* AlTi₄C₂As [P-6m2, no. 187]: DFT-LDA (remark: doubtful: it includes the strain energy of another functional's geometry) formation energy -0.89 eV/atom
* GaCa₃AsO₃ [P6₃/mmc, no. 194]: r2SCAN meta-GGA lowest zone-center optical phonon frequency (negative if imaginary) -213.8 cm⁻¹